## tetragonal AgBaO4P in P-42c
LDA results
calculated Eg: 2.17 eV